Simulation summary

PBEsol+DMFT run on BaRu2SnO6 (space group P4/mmm, no. 123) finished: theoretical energy band gap = 0.00 eV
GGA-PBEsol run on MgLa2CoAu (space group P4/mmm, no. 123) finished: theoretical energy band gap = 0.00 eV
GW (G₀W₀@r2SCAN) run on Y4GaAlN6 (space group C2/m), on the lattice of Y4GaScN6 finished: theoretical energy band gap = 1.70 eV
HSE06 hybrid DFT run on Zn3SnHg2S6 (space group P1, no. 1) finished: theoretical energy band gap = 1.43 eV
HSE06+D3 run on InB3N2As2 (space group Pmm2, no. 25) finished: theoretical energy band gap = 0.52 eV
HSE06 hybrid DFT run on Sr3AsClBr2 (space group P4/mmm, no. 123), (001)-plane biaxial strain: +0.5% finished: theoretical energy band gap = 2.34 eV
DFT-LDA run on K2HgSiSe4 (space group I-42m, no. 121) finished: theoretical energy band gap = 1.81 eV
DSH run on InAsF6 (space group R-3, no. 148) finished: theoretical energy band gap = 7.09 eV
PBE0-1/3 run on ordered Cd0.6Mg0.4Se0.8Te0.2 (space group Imm2, no. 44) finished: theoretical energy band gap = 2.84 eV
HSE06 hybrid DFT run on U2CoS5 (space group C2/c, no. 15), (001)-plane biaxial strain: +1.5% (remark: doubtful) finished: theoretical energy band gap = 1.11 eV
DFT-LDA run on IrAu7 (space group Fm-3m) finished: theoretical energy band gap = 0.00 eV
HSE12s run on Sc3As2S (space group P-3m1, no. 164) finished: theoretical energy band gap = 0.00 eV